With r2SCAN+U, we obtain for Ca3CdCr8O16 [P-4m2] a magnetization M of 0.86 μ_B/atom.
With DFT (PBEsol), we obtain for Li17Mg12 [No. 217] a magnetization M of 0.00 μ_B/atom.
With r2SCAN meta-GGA, we obtain for Sr2YCu3O7 [Pmmm] a magnetization M of 0.00 μ_B/atom.
With r2SCAN meta-GGA, we obtain for BFeIr2 [No. 62] (remark: the magnetic order is undecided) a magnetization M of 0.00 μ_B/atom.
With r2SCAN+rVV10, we obtain for Na2Te4Zn3 [No. 72] a magnetization M of 0.00 μ_B/atom.
Calculations on cubic Ca3Cl3P with r2SCAN meta-GGA yield a magnetization M of 0.00 μ_B/atom.
With r2SCAN meta-GGA, we obtain for CaH3Mn [No. 221] a magnetization M of 0.66 μ_B/atom.
With r2SCAN+D4, we obtain for BiIrTi [No. 216] a magnetization M of 0.00 μ_B/atom.
With r2SCAN+U, we obtain for CoF7Fe [No. 74] a magnetization M of 0.00 μ_B/atom.
Calculations on MnSe [No. 129] with r2SCAN+rVV10 yield a magnetization M of 0.00 μ_B/atom.
Calculations on InO4P [No. 82] with r2SCAN meta-GGA yield a magnetization M of 0.00 μ_B/atom.
With HSE06 hybrid DFT, we obtain for Ba2O6ThZr [No. 225] a magnetization M of 0.00 μ_B/atom.
With r2SCAN meta-GGA, we obtain for F4O4Si3 [No. 122] a magnetization M of 0.00 μ_B/atom.
With r2SCAN meta-GGA, we obtain for δ-FeSe a magnetization M of 0.00 μ_B/atom.
With r2SCAN+U+rVV10, we obtain for Cl12K2Mn5 [No. 12] (remark: the magnetic order is undecided) a magnetization M of 0.00 μ_B/atom.
Calculations on Ba3O9Ta2Zn [No. 194] with r2SCANh yield a magnetization M of 0.00 μ_B/atom.
Calculations on NiAuPbSn [P3m1] with r2SCAN meta-GGA yield a magnetization M of 0.00 μ_B/atom.
Calculations on BaBi2Rh2 [No. 139] with r2SCAN+rVV10 (remark: the magnetic order is undecided) yield a magnetization M of 0.18 μ_B/atom.
With r2SCANh, we obtain for chalcopyrite P2SiZn a magnetization M of 0.00 μ_B/atom.
With r2SCAN meta-GGA, we obtain for Nb2NiOs5 [No. 38] a magnetization M of 0.00 μ_B/atom.
Calculations on CFeN2 [No. 194] with DFT (PBE) yield a magnetization M of 0.00 μ_B/atom.
Calculations on IrMoTi6 [No. 59] with r2SCAN meta-GGA yield a magnetization M of 0.00 μ_B/atom.
Calculations on Pd3Sb4U3 [No. 220] with DFT (PBE) yield a magnetization M of 0.60 μ_B/atom.
Calculations on BeO3Si [No. 57] with r2SCAN0 yield a magnetization M of 0.00 μ_B/atom.
Calculations on Na2Ga2O(BO3)2 [P312] with r2SCAN meta-GGA yield a magnetization M of 0.00 μ_B/atom.
With DFT (PBE), we obtain for B2C2Hf2Ta [No. 71] a magnetization M of 0.00 μ_B/atom.
With r2SCAN+rVV10, we obtain for ordered Cs0.5Rb0.5SnI3 [No. 194] a magnetization M of 0.00 μ_B/atom.
Calculations on Co6Ge6Lu [No. 191] with r2SCAN meta-GGA yield a magnetization M of 0.00 μ_B/atom.
Calculations on CuAlTe2 [I-42d] with DFT (PBE) yield a magnetization M of 0.00 μ_B/atom.
With r2SCAN meta-GGA, we obtain for CrCs2I6Na [No. 164] a magnetization M of 0.00 μ_B/atom.
With r2SCAN+rVV10, we obtain for AlSCl [Pca21] a magnetization M of 0.00 μ_B/atom.
With DFT (PBE), we obtain for MgSb2O6 [P42/mnm] a magnetization M of 0.00 μ_B/atom.